Simulation summary

[HSE06] IrCo2Pt [R-3m], (11-20) surface, 7.9 Å film: N(E) within ~0.2 eV of EF = 0.217 states/eV per atom, spin polarisation near the Fermi level = 7.85 %, largest single-site spin moment (m_max) = 2.366 Bohr magnetons